- SrSb2O6(11-20) covered by Nb2Se(100): r²SCAN+rVV10 (remark: this method failed a lab check: work of separation) work of separation 2.43 J/m²
- Pnma MoO3(100) on P4/nmm LaCuOS(102): r²SCAN+rVV10 with HSE06 band edges valence offset (film less substrate) -2.54 eV, conduction offset (film less substrate) -2.20 eV
- hexagonal BN(0001) covered by Bi2Ru2O7(111): r²SCAN+rVV10 (remark: this method failed a lab check: work of separation) work of separation 0.45 J/m²
- Ti(10-11) deposited on Ta2O5(110): r²SCAN+rVV10 with HSE06 band edges (remark: this method failed a lab check: a barrier's change between two metals on one substrate) electron barrier 0.55 eV, hole barrier 4.14 eV
- ScNi2Ga on diamond(100): r²SCAN with HSE06 band edges (remark: this method failed its lab check) electron barrier 4.19 eV, hole barrier 1.11 eV
- GaP(110) covered by LaS(100): r²SCAN+rVV10 (remark: this method failed a lab check: work of separation) work of separation 1.14 J/m²
- HfS2(0001) covered by Pt2Si(101): r²SCAN+rVV10 shortest distance across 2.47 Å, interface dipole -0.09 eV
- B6P(0001) covered by Tm(0001): r²SCAN+rVV10 (remark: this method failed a lab check: work of separation) work of separation 4.07 J/m²
- OsO2 on AlN(10-10): r²SCAN with HSE06 band edges (remark: this method failed its lab check) electron barrier 3.06 eV, hole barrier 2.55 eV
- SrHfO3/PbHf0.5Sn0.5O3 interface, pseudomorphic on PbHf0.5Sn0.5O3(001): a dielectric-dependent hybrid with spin–orbit coupling hole barrier from the first layer into the second -1.079 eV, calculated first layer's gap 6.438 eV, calculated second layer's gap 3.609 eV
- C in the Cu matrix (T = 700 K): r²SCAN free energy of segregation to grain boundaries -0.730 eV, segregation energy at the deepest site -0.960 eV, volume added per dissolved atom 9.577 Å³
- Ge(110)/BeTe(110) heterojunction: r²SCAN+rVV10 with dielectric-dependent hybrid r²SCAN band edges valence offset (film less substrate) 1.19 eV